DFT results

| Compound | Symmetry | Case | Theory | Volume per atom [A^3/atom] |
|---|---|---|---|---|
| Sr2Cu2O5 | Pbam | -2.4% [100] uniaxial strain | DFT-PBEsol | 12.0 |
| Y3Hg4Al2 | C2/m | - | DFT-HSE06 | 23.1 |
| YPdAl5 | P4/mmm | - | DFT-PBEsol | 18.0 |
| BeMnS2 | I-42d | - | DFT-r2SCAN | 17.6 |